Formula	Case	Theory	Remark	Result
amorphous HfO$_{2}$ surface bearing 6.7 OH groups per nm²	reaction O-H* + InMe3 → O-InMe2* + CH4 (InMe3 = trimethylindium) at a full inhibitor layer of (dimethylamino)trimethylsilane (bound by SiMe3(NMe2) + H* → SiC3H9* + C2H7N; 2.5 per nm²), 10 Pa gas pressure, 1.19 nm² cell	transition-state theory on r2SCAN+rVV10	not checked against measurements; one patch of a glass that a learned potential made; with estimated vibrations	Arrhenius activation energy E$_{a}$ with the adsorbed state as initial state, T = 250 °C 0.51 eV; log10(A / s⁻¹) for the reaction from the adsorbed state at 250 °C 13.2; log10(k/s⁻¹) from the adsorbed state at 250 °C 8.3; log10(k_−1/s⁻¹) for the reverse step at 250 °C 2.0; log10 of the reaction probability at 250 °C -5.6
methylated amorphous SiO2 (a model of SiOCH), with 2.8 Si-CH3 and 1.4 OH per nm², carrying the product of O-H* + Ru(EtCp)(NC4H4) → O-Ru(EtCp)* + pyrrole	reaction Ru(EtCp)* + H2 → RuH* + EtCpH, 10 Pa gas pressure, 1.45 nm² cell	transition-state theory on HSE06-D3(BJ)//r2SCAN+rVV10	not checked against measurements; from a constrained structure, not a true saddle; one patch of a glass that a learned potential made; the adsorbed and transition states count from slightly different forms of the surface; the reference surface relaxed to a lower form; the slab may have a lower form; with estimated vibrations	Arrhenius activation energy E$_{a}$ with the adsorbed state as initial state, T = 250 °C 1.13 eV; log10(k/s⁻¹) from the adsorbed state at 250 °C 2.1